We ran ωB97M-V//ωB97X-D3(BJ) on the gas-phase silylation Ni(CH2CHCH2)Cp + SiH4 → Ni(SiH3)Cp + CH3CHCH2 (remark: not checked against measurements) and found that its ΔG_rxn (200 °C, 1 bar) is 29.2 kJ mol⁻¹, its ΔG_rxn (300 °C, 1 bar) is 22.5 kJ mol⁻¹ and its ΔG_rxn (400 °C, 1 bar) is 15.9 kJ mol⁻¹.